DFT results

compound & space group & case & functional & remark & result \\
\hline
Mg4TeSe3 & R3m & -3% biaxial strain in the (0001) plane & RPBE & - & atomic volume 28 Å3/atom \\
marcasite FeS$_{2}$ & Pnnm, No. 58 & biaxial ε$_{∥}$ = -1%, (001) plane & DFT-PBEsol & doubtful & hole effective mass (harmonic mean over directions) 0.840 m₀ \\
Ga8SnGeO16 & P-1 & -1% biaxial strain in the (010) plane & DFT-r2SCAN & - & atomic volume 11 Å3/atom \\
orthorhombic Fe$_{3}$Co$_{2}$Ni & Cmmm, No. 65 & biaxial ε$_{∥}$ = +1%, (001) plane & DFT-PBE & - & atomic volume 12 Å3/atom \\